{"formula": "triclinic ordered Pt5Sn0.5Ge0.5", "sg": "No. 2", "xc": "r²SCAN+SOC", "computed band gap [eV]": 0.0}
{"formula": "hexagonal BaPt3Ga2", "sg": "No. 191", "xc": "PET-OMat-S (machine-learned potential)", "Hill shear modulus [GPa]": 47.56, "E_VRH [GPa]": 124.6, "c11 [GPa]": 160.3, "c12 [GPa]": 62.05, "c13 [GPa]": 87.36, "c33 [GPa]": 211.0}